Computed values

Task: estimate the DD-RSH-CAM with spin-orbit coupling result for copper indium chloride (CuInCl4) [#82].
Answer: calculated energy by which the lowest direct gap exceeds the band gap with the DD-RSH-CAM functional 0.00 eV

Q: What does DD-RSH-CAM with spin-orbit coupling give for Sr2ZnSi2O7 [P-421m]?
A: The calculated energy by which the lowest direct gap exceeds the band gap with the DD-RSH-CAM functional is 0.42 eV.

Q: What does DD-RSH-CAM with spin-orbit coupling give for 1T-ZrSe2 [P-3m1]?
A: The calculated energy by which the lowest direct gap exceeds the band gap with the DD-RSH-CAM functional is 0.78 eV.

Task: estimate the DD-RSH-CAM with spin-orbit coupling result for Nowotny–Juza ZnLiN.
Answer: calculated energy by which the lowest direct gap exceeds the band gap with the DD-RSH-CAM functional 0.00 eV